{"compound": "Ti4Ag3(110) slab", "space_group": "#139", "system": "6.1 Å film", "method": "PBEsol", "E_surf [J/m^2]": 1.9}